DFT results

When an ultrathin sheet of MnPS3 is calculated with optB86b-vdW (remark: not the ground state), the largest on-site spin moment is 4.018 μ_B. We ran r2SCAN meta-GGA on HfNi2SrO6 in R-3c and found that its largest on-site spin moment is 1.010 μ_B.